Simulation summary

r²SCAN+rVV10 gives BiTe2 [C2/m] a K0 of 24 GPa. r2SCAN predicts that cubic Lu3ZrN4 [Pm-3m, #221] has a ΔHf of -2.05 eV/atom. PBEsol gives hexagonal CaCuZn4 [P-6m2, #187] a shear modulus of 38 GPa and a Young modulus of 98 GPa. r2SCAN gives the (211) surface of CuSc2Te4 [Fd-3m] (remark: perhaps lowered by a distortion) a surface energy γ of 0.49 J/m².